crystal; symmetry; case; method; remark; result
CaPdMnGe₂; I-4m2; (100) surface plane, 4.1 Å thick; r2SCAN meta-GGA; -; surface energy 1.13 J/m²
Co₇Pd; P-6m2; neutral cobalt monovacancy (site 3 of 3), 24-site supercell; r2SCAN meta-GGA; -; "mean outward shift of the defect site's first shell of neighbours -0.019 Å; largest shift of a host atom 0.131 Å"
NbW₃; Fm-3m; -; WC; doubtful: it includes the strain energy of another functional's geometry; formation energy -0.07 eV per atom
LaPtGa₂; -; film with its surfaces parallel to the (001) planes, film thickness ~9 Å, plane indexed on the ordered lattice; r2SCAN meta-GGA; -; density of states within about 0.2 eV of the Fermi level 0.919 states/eV per atom
ordered In₀.₄Al₀.₆P₀.₄As₀.₆; Cm; beryllium dopant on an aluminum site (next to 1 As and 3 P), 1 out of 15; PET-OMat-S (machine-learned potential); -; substitution energy 0.88 eV
BaSr₂Mg₃O₆; C2; -; r2SCAN meta-GGA; -; "hole mass (harmonic mean over directions) 2.897 m_e; shear modulus (Hill average) 41.42 GPa; Young's modulus (Hill average) 107.7 GPa; energy of mixing from BaMgO2 and SrMgO2 in the P3121 structure 3.807 meV/atom; Poisson's ratio (Hill average) 0.300; longitudinal speed of sound in a polycrystal 5.867 km/s"
ordered Cd₀.₆₂₅Zn₀.₃₇₅S₀.₃₇₅Se₀.₆₂₅; P3m1; tellurium dopant on a sulfur site (site 1 of 3), 1 out of 9; PET-OMat-S (machine-learned potential); -; substitution energy 0.24 eV
orthorhombic GdAlO₃; -; (100) surface plane, 10.6 Å thick; HSE12s; -; largest spin moment on one atom 6.960 μB